Simulation summary

Formula & Symmetry & Case & Functional & Result \\
\hline
orthorhombic Sc$_{6}$Ni$_{18}$Si$_{11}$ & Immm, #71 & - & r2SCAN meta-GGA & partial DOS of Sc 3d states at E$_{F}$ per eV and Sc atom 0.42; partial DOS of Ni 3d states at E$_{F}$ per eV and Ni atom 0.38; partial DOS of Si 3p states at E$_{F}$ per eV and Si atom 0.24 \\
tetragonal CePaSi$_{2}$O$_{8}$ & I$\bar{4}$m2, #119 & - & r2SCAN meta-GGA & formation enthalpy -3.46 eV atom⁻¹ \\
orthorhombic YRh$_{4}$Ga$_{2}$ & Pnma, #62 & - & r2SCAN meta-GGA & number of electrons in occupied 4p states per Ga atom 2.1; Ga 4p-band center vs. E$_{F}$ (occupied states) -3.38 eV \\
monoclinic RbNaHgCl$_{4}$ & P2$_{1}$/m, #11 & - & r²SCAN+rVV10 & minimum mercury–chlorine bond distance d$_{min}$ 2.40 Å; minimum sodium–chlorine bond distance d$_{min}$ 2.70 Å; minimum rubidium–chlorine bond distance d$_{min}$ 3.26 Å \\
orthorhombic VPdPt & Cmcm, #63 & - & r2SCAN meta-GGA & density of states at the Fermi energy 0.52 per eV per atom \\
monoclinic EuSnF$_{7}$ & P2$_{1}$/c, #14 & - & r²SCAN shifted to the HSE06 gap & refractive index (589 nm, 18° from c) 1.42; real part of the refractive index for E ∥ b at 589 nm 1.43; index of refraction at 10° to the a-axis for a wavelength of 589 nm 1.44 \\
orthorhombic CsCdHSe$_{2}$ & Cmme, #67 & - & r²SCAN+rVV10 & EFG V$_{zz}$ (Cs) 6.10 ×10²¹ V/m²; EFG asymmetry parameter η at the Cs site 0.30; size of the Cs NMR quadrupolar coupling C$_{Q}$ 0.506 MHz; highest-frequency Cs NQR line 0.107 MHz; EFG V$_{zz}$ (Cd) 4.41 ×10²¹ V/m²; EFG asymmetry parameter η at the Cd site 0.06 \\
triclinic Ni$_{2}$Pd$_{13}$ & P$\bar{1}$, #2 & - & HSE06 hybrid DFT & theoretical electronic band gap 0.00 eV \\
ScTiCu4ZnGa & P4/mmm & - & r2SCAN meta-GGA & ω$_{p}$ 4.17 eV; square root of the mean-square Fermi velocity 5.19 ×10⁵ m/s; ρ·λ 15.4 ×10⁻¹⁶ Ω m²; ω$_{p}$,min 4.14 eV; ħω_p (max) 4.22 eV; figure of merit ρλ along the optimal transport axis 15.2 ×10⁻¹⁶ Ω m² \\
orthorhombic ScNiB$_{2}$ & Pnma, #62 & - & r2SCAN meta-GGA & reflectivity at 450 nm 45 %; reflectivity at 550 nm 55 %; reflectivity at 633 nm 63 %; reflectivity at 650 nm 63 % \\
PbMnI4 & C2/m & - & r²SCAN+U+rVV10 & number of electrons in occupied 6s states per Pb atom 2.0; VBM-referenced center of mass of the occupied Pb 6s partial DOS -7.04 eV; number of electrons in occupied 6p states per Pb atom 1.6; number of electrons in occupied 3d states per Mn atom 5.2; VBM-referenced center of mass of the occupied Mn 3d partial DOS -4.10 eV; number of electrons in occupied 5p states per I atom 5.4 \\
orthorhombic ZrNbMo & Imma, #74 & - & r2SCAN meta-GGA & ⟨q$_{Bader}$⟩(Zr) 1.27 e; ⟨q$_{Bader}$⟩(Nb) -0.18 e; ⟨q$_{Bader}$⟩(Mo) -1.10 e \\
Sr4SbPO & I4mm & 121Sb Mössbauer spectrum & r²SCAN+rVV10 & antimony isomer shift referenced to InSb 1.67 mm/s; Mössbauer quadrupole coupling of antimony 1.54 mm/s; EFG V$_{zz}$ (Sb) -3.51 ×10²¹ V/m²; EFG asymmetry parameter η at the Sb site 0.00 \\
orthorhombic CaMgB$_{14}$ & Imma, #74 & - & r2SCAN meta-GGA & VB1–VB2 splitting 0.11 eV \\
Sr4Th3ZrN8 & R-3m & - & r2SCAN meta-GGA & average volume of strontium atoms by Bader partitioning 17.6 Å3; average volume of thorium atoms by Bader partitioning 19.0 Å3; average volume of zirconium atoms by Bader partitioning 12.4 Å3; average volume of nitrogen atoms by Bader partitioning 17.2 Å3 \\
monoclinic Pd$_{6}$ZnAs$_{2}$ & C2/m, #12 & - & r2SCAN meta-GGA & volume-specific absorption cross-section σ$_{abs}$/V of a small sphere in H₂O (400–700 nm) 21 μm²/μm³; volume-specific absorption cross-section σ$_{abs}$/V of a small sphere in H₂O (700–1350 nm) 4.5 μm²/μm³ \\